Within r2SCAN, Zn₅Ga₂ (I4/mmm, no. 139) is found to have a DOS at EF of 0.28 per eV per atom.
Within r2SCAN, SrYZn₁₀ (Pmmm, no. 47) is found to have a DOS at EF of 0.31 per eV per atom.
ZrCuZnSn (Pmmm, no. 47) was studied in r2SCAN, where its DOS at EF equals 0.33 per eV per atom.
Ti₄CSb₂N (P3̄m1, no. 164) was studied in r2SCAN, where its DOS at EF equals 0.49 per eV per atom.
Within r2SCAN, Hf₅Mn₄Ni (P4/mmm, no. 123) is found to have a DOS at EF of 0.64 per eV per atom.
RhPtAl (Pnma, no. 62) was studied in r2SCAN, where its DOS at EF equals 0.53 per eV per atom.
TaNb₆Pd (I4/mmm, no. 139) was studied in r2SCAN, where its DOS at EF equals 0.75 per eV per atom.
Within r2SCAN, ordered Sr₁.₅Ca₁.₅Zn₂ (Amm2, no. 38) is found to have a DOS at EF of 0.89 per eV per atom.
Within r2SCAN, Ag₂Au₃Ge (P2₁/m, no. 11) is found to have a DOS at EF of 0.24 per eV per atom.
Sc₃PS₂ (P3̄m1, no. 164) was studied in r2SCAN, where its DOS at EF equals 0.44 per eV per atom.
Ba4InNb3O12 (Im-3m) was studied in r2SCAN, where its DOS at EF equals 0.26 per eV per atom.
PdZnAl (I4mm) was studied in r2SCAN, where its DOS at EF equals 0.27 per eV per atom.